ordered In₀.₂₅Al₀.₇₅P (P4̄3m, cubic), K_In defect, ordered phase of the alloy; HSE06; dNN(K–P) at q = +3 3.04 angstrom; distance of the K atom from the lattice site, charge +3 0.94 angstrom; dNN(K–P) at q = +1 2.85 angstrom; distance of the K atom from the lattice site, charge +1 0.59 angstrom; dNN(K–P) at q = 0 2.81 angstrom; distance of the K atom from the lattice site, charge 0 0.57 angstrom